Within vdW-DF-cx, Sn<sub>3</sub>SeS<sub>5</sub> (space group P3m1, no. 156) (biaxially strained by +1.5% in the (0001) plane, cell otherwise fixed) is found to have a calculated band gap of 0.95 eV. GeSe<sub>2</sub> (space group Fdd2, no. 43) was studied in HSE06 hybrid DFT, where its calculated band gap equals 2.33 eV. Experimentally, GeSe2 (amorphous) has an optical gap of 2.2 eV (optical absorption). Hf<sub>2</sub>Zn<sub>2</sub>S<sub>5</sub>O (space group P1, no. 1) was studied in HSE06 hybrid DFT, where its calculated band gap equals 2.50 eV. Within HSE06 hybrid DFT, Mo3Ir2Cu3 (space group Amm2) is found to have a calculated band gap of 0.00 eV. GaHg<sub>2</sub>AgTe<sub>4</sub> (space group I-42m, no. 121) ((001) biaxial strain, ε = -2.4%) was studied in HSE06 hybrid DFT, where its calculated band gap equals 0.53 eV. Within r2SCAN+D3(BJ)-ATM, MgHf4InC2 (space group P-6m2) is found to have a calculated band gap of 0.00 eV. IrSbTe (space group P2<sub>1</sub>3, no. 198) was studied in LDA+U, where its calculated band gap equals 0.54 eV. Within HSE06 hybrid DFT, CaGeC (space group P4/nmm) is found to have a calculated band gap of 0.00 eV. Within MS-PBEl, ordered GaP<sub>0.6</sub>Sb<sub>0.4</sub> (space group R3m, no. 160) ((11-20) biaxial strain, ε = +2%) is found to have a calculated band gap of 0.00 eV. Within DSH, Te<sub>4</sub>As<sub>3</sub>PI<sub>4</sub> (space group P3m1, no. 156) is found to have a calculated band gap of 1.33 eV. Eu<sub>2</sub>O<sub>2</sub>Se (space group P-3m1, no. 164) was studied in HSE06 hybrid DFT (remark: doubtful), where its calculated band gap equals 0.96 eV. ordered Cs<sub>0.5</sub>Rb<sub>1.5</sub>KAs (space group P3m1, no. 156) (ε = +2% along [0001], all other strain components zero) was studied in DFT (PBEsol), where its calculated band gap equals 0.00 eV.